Calculated properties

(110) Zn3S2Se surface (space group Cmc21), 7.6 Å thin film
functional: vdW-DF2
E_vac − E_CBM: 4.14 eV

La2Cu2Ga (space group C2/m)
functional: HISS
DOS within ~0.4 eV of E_F: 0.649 states/eV per atom

(100) Rb2GeClBr3 surface (space group Immm), 10.3 Å thin film
functional: r2SCAN
ionization potential (IP): 4.83 eV

Cd2Nb2O7 (space group C2/m)
functional: PBEsol
formation energy from the elements: -2.17 eV atom⁻¹

antarcticite (CaH12O6Cl2), S_O center (3-fold site), substituted fraction x = 1/12
functional: HSE06
unit-cell edge length a: 8.012 angstrom
c lattice constant: 4.079 angstrom
avg. dopant–NN distance (2 neighbors): 1.350 angstrom
per-atom volume change ΔV/V_0: 4.892 %

MgCd7Te8 (space group Fmm2), As_Te center (site 1 of 4), substituted fraction x = 1/24
functional: HSE06
calculated widest DOS gap near the Fermi level E_F: 1.588 eV
calculated HOMO-LUMO gap: 0.000 eV

HgZnTe2 (space group I-42d)
functional: r2SCAN
calculated widest DOS gap near the Fermi level E_F: 0.541 eV
calculated HOMO-LUMO gap: 0.541 eV

Cd4Hg3ZnS8 (space group Pm), neutral V_S center (site 7 of 8), vs. pure elements, 32 atoms/cell
functional: MACE-MPA-0 (machine-learned potential)
defect formation enthalpy ΔH_f: 2.55 eV

Sc2MoMn (space group P4mm)
functional: HISS
calculated E_g: 0.00 eV

(100) La2Pt2In surface (space group P4/mbm), 3.9 Å thin film
functional: HSE06
remark: doubtful
DOS within ~0.2 eV of E_F: 0.633 states/eV per atom

ZrTi3Mn2 (space group P4/mmm)
functional: LDA
DOS within ~0.4 eV of E_F: 1.242 states/eV per atom

Ti5Nb3C4 (space group Cm), neutral V_Ti center (site 3 of 4), 24 atoms per supercell
functional: PBEsol
DOS within ~0.4 eV of E_F: 0.571 states/eV per atom

(100) Ba2Bi surface (space group I4/mmm), 7.8 Å thin film
functional: LDA
DOS within ~0.2 eV of E_F: 0.684 states/eV per atom

NiAl5, (110) surface slab, roughly 8 angstroms thick
functional: r2SCAN
DOS within ~0.2 eV of E_F: 0.444 states/eV per atom

(010) FeCoPt2 surface (space group Cm), 6.7 Å thin film
functional: PBEsol
average nearest-neighbor distance: 2.452 angstrom
height difference between the highest and lowest nuclei in the film: 5.237 angstrom
closest atom–atom distance: 2.350 angstrom

(001) Rh6Zn5B surface (space group Immm), 18.4 Å thin film
functional: AM05
remark: doubtful: it includes the strain energy of another functional's geometry
surface energy per unit area: 2.10 J m-2

YPdGa2Al4 (space group P4/mmm), neutral Ga interstitial, 32-atom cell
functional: MS1
DOS within ~0.4 eV of E_F: 0.245 states/eV per atom

In2Al3P5 (space group R3m)
functional: r2SCAN
calculated E_g: 1.41 eV

Ni2HfGe2 (space group P4/nmm)
functional: r2SCAN
formation energy from the elements: -0.48 eV atom⁻¹

MgPt4Ni2Pd2 (space group Imm2)
functional: PBEsol
formation energy from the elements: -0.20 eV atom⁻¹

Mo2GaC (space group R3m), N_C center, substituted fraction x = 1/7
functional: vdW-DF3-opt2
DOS within ~0.4 eV of E_F: 0.608 states/eV per atom

K2PdTe2 (space group Immm), (100) surface, 10.0 Å film
functional: HSE06
remark: doubtful: it includes the strain energy of another functional's geometry
surface energy per unit area: 0.59 J m-2

Sr4PbS5 (space group I4/mmm)
functional: HSE06
calculated widest DOS gap near the Fermi level E_F: 1.988 eV
calculated HOMO-LUMO gap: 1.988 eV

Hf4Nb2TiC7 (space group Imm2), neutral Hf vacancy (site 1 of 4), 28-atom cell
functional: r²SCAN+SOC
DOS within ~0.4 eV of E_F: 0.226 states/eV per atom